Simulation summary

| compound | space group | case | theory | remark | result |
|---|---|---|---|---|---|
| NH3 adsorbed on AlN(10-10) carrying a single OH on every top-layer Al and a single H on every top-layer N | - | coverage 1.08 per nm², intact | r²SCAN+rVV10 | the surface is metastable, as it has a lower form | shortest H···N hydrogen-bond distance (surface O-H donor) 1.91 angstrom; largest change in nitrogen-hydrogen bond length on adsorption 0.009 angstrom |
| reaction Al(N(CH3)2)(Cp)* → Al(N(CH3)2)* + (Cp)* on Al-terminated RuAl(100) | - | - | harmonic transition-state theory on r²SCAN+rVV10//rev-vdW-DF2 | the same calculation in rev-vdW-DF2 missed its lab check on barriers | log10 of the rate constant of the forward reaction in s⁻¹ at 200 °C 6.1; log10 of the rate constant of the forward reaction in s⁻¹ at 300 °C 7.3; log10 of the rate constant of the forward reaction in s⁻¹ at 400 °C 8.1; lg(k_rev/s⁻¹) at 300 °C, site-normalised, unit coverages 9.7 |
| the reaction Al(EtCp)Cl2* → Al(EtCp)Cl* + Cl* on Al/Ni-terminated NiAl(110) | - | - | r²SCAN+rVV10//rev-vdW-DF2 | this method puts whole depositions too far uphill | Δ_rE for separately adsorbed species 0.06 eV |
| gas-phase dissociative ionization e⁻ + W(vinyl)F5 → WF5 + C2H3⁺ + 2 e⁻ | - | - | PBE0-D3(BJ)//ωB97X-D3(BJ) | not checked against measurements | reaction threshold energy from thermochemistry at 0 K 11.08 eV |
| gaseous (bis(trimethylsilyl)amido)diethylindium (InEt2(hmds)) | - | In atom (bonded to N and 2 C), isolated molecule | r²SCAN on r²SCAN+rVV10 geometries | - | Bader charge on In in the ground state 1.29 e; Bader atomic charge q(In) in the core-hole final state, hole charge counted 1.66 e |
| cubic BAs | F-43m | P-for-As substitution, neutral, 1e20 defects/cm³ | r²SCAN + T-matrix and Boltzmann transport | this method missed its lab check | mean phonon-defect scattering rate at 1.5 THz (force-constant perturbation only) 0.0018 ns⁻¹; mean phonon-defect scattering rate at 2 THz (force-constant perturbation only) 0.0068 ns⁻¹; mean phonon-defect scattering rate at 3 THz (force-constant perturbation only) 0.060 ns⁻¹; mean phonon-defect scattering rate at 4 THz (force-constant perturbation only) 0.46 ns⁻¹; mean phonon-defect scattering rate at 6 THz (force-constant perturbation only) 3.4 ns⁻¹; mean phonon-defect scattering rate at 8 THz (force-constant perturbation only) 1.5 ns⁻¹ |
| diamond cubic Si | Fd-3m | Au on Si's site next to N on Si's site, charge 0, spin 1, about C3v symmetry, nucleus: Au with 3 Si at 2.41 Å, part of the defect and with the most spin | HSE06 | the ground state is unsure | integrated spin magnetization in the atom's Voronoi volume 0.393 electrons; N_s↑ − N_s↓ in the atom's PAW sphere -0.010 electrons; p-projected spin magnetization within the atom's PAW sphere 0.176 electrons; d-orbital spin population in the atom's PAW sphere 0.083 electrons |
| atomic F adsorbed on W(110), with half a layer of O in threefold hollows (2×1) | - | coverage 0.88 per nm² | vdW-DF2 | not checked against measurements | adsorption energy, negative when adsorption is favourable -4.60 eV; E_ads (vs. ½ F2) -3.69 eV |
| clean (111) surface of iridium | - | Cl atom (bonded to 3 Ir of the surface) of reacted SiMeCl3 (split into CH3Cl2Si (on Ir) and Cl (on Ir)), coverage 0.98 per nm² | RPBE ΔSCF on r²SCAN+rVV10 geometries | not checked against measurements; other products may be lower | core-level Cl 2p3/2 binding-energy shift (relative to Cl bonded to Si in gaseous SiMeCl3, after adding the adsorbate-free surface's work function) -2.00 eV |
| amorphous Si3N4 surface with 4.3 NH2 nm⁻² and 4.3 NH nm⁻² | - | GeCl4 adsorbed, 1.16 nm² cell | transition-state theory on r²SCAN+rVV10 | not checked against measurements; includes a surface proton's move; one patch of a glass that a learned potential made; the slab has a lower form | Arrhenius activation energy for molecular desorption (250 °C) 0.98 eV; log10 of the pre-exponential for desorption of the adsorbed molecule without reaction, in s⁻¹, at 250 °C 17.0; log10 of the rate coefficient for molecular desorption in s⁻¹ at 150 °C 5.3; log10 of the rate coefficient for molecular desorption in s⁻¹ at 250 °C 7.6; log10 of the rate coefficient for molecular desorption in s⁻¹ at 350 °C 9.1; log10 of the rate coefficient for molecular desorption in s⁻¹ at 450 °C 10.1 |
| monoclinic As2Se3 | P2_1/c | interstitial B | r²SCAN+rVV10 | - | shortest B–Se separation, defect charge +3 1.93 angstrom; shortest B–Se separation, defect charge +1 2.05 angstrom; shortest B–Se separation, defect charge 0 2.05 angstrom; shortest B–Se separation, defect charge -1 2.04 angstrom |
| second intermediate in the aqueous cleavage of the Si-Si bond of SiF3-Si(SiH3)3 (a cluster model of silicon) by OH⁻ | - | 3 further explicit waters, etchant at 1 mol/L, associative path; at this point: with the bond broken and a new group on the center | ωB97M-V/SMD//B3LYP-D4 | - | q_IAO(central Si) 2.12 e; IAO partial charge of the leaving silicon atom -0.53 e; Wiberg bond index of the newly formed Si–O bond 0.88 |
| bare α-quartz SiO2(0001), closed by siloxane bridges | - | band of the rock of CH3 bonded to C (mixed with the rock of CH2 bonded to C and N; the 4th highest in wavenumber of 4 such; 2 modes per cell) at the reacting site after the step Hf(NEtMe)4 → Hf(NEtMe)3* + NEtMe*, 1.4 nm² cell | r²SCAN+rVV10 | not checked against measurements; the product may have lower forms | per-cell infrared absorption intensity for light polarized normal to the surface 2.4 km/mol |
| gas-phase reaction Al(OtBu)3 + NH3 → Al(NH2)(OtBu)2 + tBuOH | - | - | ωB97M(2)//PBE0-D3(BJ) | not checked against measurements | ΔH_298K for the reaction 51.1 kJ mol⁻¹ |
| hydroxylated (-111) surface of monoclinic ZrO2, with 4.5 bridging OH groups per nm² | - | reaction [C4H10O3P]H* + Hf(NMe2)4 → [C4H10O3P]Hf(NMe2)3* + HNMe2 (Hf(NMe2)4 = tetrakis(dimethylamido)hafnium) at a full inhibitor layer of butylphosphonic acid (bound by BuPO3H2 + OH* → PC4H10O3* + H2O; 4.5 per nm²), less one molecule per cell,, 1.33 nm² cell, gas at 10 Pa | transition-state theory on HSE06-D3(BJ)//r²SCAN+rVV10 | not checked against measurements; a chelated product may be lower; from a constrained structure, not a true saddle; the reference layer relaxed to a lower form; the top may be a constrained point on the way into the layer; with estimated vibrations | log10 of the reverse rate constant in s⁻¹ at 250 °C 2.3 |
| monoclinic HfO2 | P21/c | interstitial W, charge -1, spin 1/2, about C1 symmetry, nucleus: O with 3 Hf at 2.10 to 2.17 Å and 1 W at 2.17 Å, 2.17 Å from the atom with the most spin | HSE06 | - | oxygen-17 hyperfine interaction tensor eigenvalue closest to zero 0.90 MHz; ¹⁷O A-tensor eigenvalue of intermediate magnitude -1.55 MHz; ¹⁷O HFC principal value A_ii (greatest in magnitude) -8.82 MHz; core-polarization contribution to the ¹⁷O isotropic hyperfine coupling constant 1.49 MHz |
| wurtzite-type ZnO with magnesium substituted on 16.7% of the cation sites | - | (0001) film at -3% biaxial strain, one quasi-random Zn40Mg8O48 cell, lowest unconstrained path found for polarization reversal in 48 formula units | r²SCAN+rVV10 | not checked against measurements | ferroelectric switching energy barrier 75.0 meV per formula unit |
| the gas-phase dissociative ionization e⁻ + MoMeCl → MoCl⁺ + CH3 + 2 e⁻ | - | - | r²SCAN-D4//ωB97X-D3(BJ) | not checked against measurements | reaction threshold energy from thermochemistry at 0 K 10.53 eV |
| V atom inserted into amorphous Ta36Si14N50 | - | relaxed from the largest voids, mean over sites | r2SCAN | a learned potential made the glass | Bader effective charge of V at its stable site, positive for electron loss 1.25 e; volume of the Bader basin of V at its resting site 10.3 Å^3; on-site magnetic moment of vanadium in its relaxed configuration 1.40 Bohr magnetons; nearest-neighbor distance of V in the relaxed structure 2.02 angstrom |
| 2H-MoS2 | P63/mmc | P on S's site, 2H polytype, at the measured lattice, charge -1, atom: Mo with 5 S at 2.39 to 2.41 Å and 1 P at 2.44 Å, 2.4 Å from the defect | r2SCAN | - | ground-state Bader charge of Mo 1.15 e; change in Mo Bader charge relative to the perfect crystal -0.09 e |
| dissociation of adsorbed MoO(OH) into adsorbed MoO2 and H on Mo/N-terminated β-Mo2N(001) | - | - | harmonic transition-state theory on optB88-vdW//rev-vdW-DF2 | the same calculation in rev-vdW-DF2 missed its lab check on barriers | log10 of the rate constant of the forward reaction in s⁻¹ at 200 °C 3.1; log10 of the rate constant of the forward reaction in s⁻¹ at 300 °C 4.8; log10 of the rate constant of the forward reaction in s⁻¹ at 400 °C 5.9; lg(k_rev/s⁻¹) at 300 °C, site-normalised, unit coverages -0.5 |
| gas-phase dissociative ionization e⁻ + InCl2(StBu) → InCl2 + StBu⁺ (rearranged) + 2 e⁻ | - | - | PBE0-D3(BJ)//ωB97X-D3(BJ) | not checked against measurements | reaction threshold energy from thermochemistry at 0 K 9.14 eV |
| Re2Al | I4/mmm | interstitial Al, in an open site, not as a dumbbell, lowest such form found | r²SCAN + dilute-defect thermodynamics | not checked against measurements | E_f^eff (300 °C, stoichiometric) 7.54 eV; apparent activation energy of defect formation at 300 °C for a 0.2 at.% Al excess 6.62 eV; apparent activation energy of defect formation at 300 °C for a 0.2 at.% Re excess 8.47 eV |
| 4H-SiC | P6_3mc | Si antisite on the C site, on the quasi-cubic site of C, net spin 1 μB at charge +1 and 0 μB at charge 0 | DD-r²SCAN | from an extrapolated curve; such barriers missed their lab check, and real ones can be far lower | classical activation energy for hole capture at charge 0, from the CC diagram 0.01 eV |
| one Sb atom on a free-standing 1H-MoS2 sheet missing one complete MoS_6 trigonal prism | - | where it lands, in a periodic sheet of 74 atoms | r²SCAN+rVV10 | - | E_HOMO vs. vacuum level on the side with the atom -5.66 eV; LUMO level, with the atom-side vacuum level as zero -5.48 eV |
| In2O3 in the Ia-3 structure with 3.12% substitution of In by La (9.5×10²⁰ cm⁻³) | - | periodic array of neutral dopants, site beside 6 O, at the undoped r2SCAN lattice, site symmetry 2, no spin-orbit coupling | TASK on r²SCAN geometries | not checked against measurements; another form is close in energy, and other methods may prefer it | host-core-aligned shift of the valence band maximum (VBM) with doping -0.021 eV; unfolded spectral weight of the valence band maximum 96 %; fraction of the valence band edge state on lanthanum 1.6 %; doping-induced conduction band edge shift (aligned at the host cores) 0.111 eV; Bloch character retained by the conduction band edge 95 %; La contribution to the conduction band minimum 0.3 % |
| the reaction H2* → 2 H* on Si-terminated tetragonal MoSi2(112) precovered with 3.2 CH per nm² | - | 1.24 nm² cell | r²SCAN+rVV10//rev-vdW-DF2 | not checked against measurements | Δ_rE for separately adsorbed species -1.49 eV |
| breakdown of CCHCHCHC already adsorbed on ruthenium (10-11) into CHCHC* and CHC* | - | - | r²SCAN+rVV10//rev-vdW-DF2 | not checked against measurements | Δ_rE for separately adsorbed species -0.02 eV |
| the gas-phase dissociative electron attachment e⁻ + HfF2(NMe2) → HfF2 + NMe2⁻ | - | - | B2GP-PLYP-D3(BJ)//ωB97X-D3(BJ) | not checked against measurements; the spin-orbit correction may lower a closed shell slightly too much | reaction threshold energy from thermochemistry at 0 K 3.55 eV |
| (110) face of bare molybdenum | - | ordered monolayer of the amine C10H6F17N (R-NH2 → RNH2*, R = 1H,1H,2H,2H-perfluorodecyl) | r²SCAN+rVV10 on rev-vdW-DF2 geometries | this kind of calculation missed its lab check | most stable coverage by energy per molecule (among 2.38, 2.86 and 3.58) 2.38 molecules/nm² |
| Si44O66 model of amorphous SiOₓ with x = 1.5 | - | reaction Si-Si + HF → Si-F + H-Si of one molecule with one Si-Si bond, at one 2.33 Å bond picked for a low transition state, with the attacked Si bonded to 2 O and 2 Si, and the leaving Si to 2 O and 2 Si at angles of 101°, 111° and 122° to the bond, with the molecule beside it, before it reacts | r²SCAN+rVV10 | the glass is a bond-switching model | atoms-in-molecules (AIM) charge on the Si undergoing attack 1.73 e; atoms-in-molecules (AIM) net charge of the leaving silicon 1.52 e; q_Bader(F of the molecule) -0.79 e; QTAIM charge of the transferred H atom 0.75 e |
| gas-phase dissociation SiMeF⁺ → SiMe + F⁺ | - | - | ωB97M-V//ωB97X-D3(BJ) | not checked against measurements | fragmentation energy at 0 K 15.02 eV |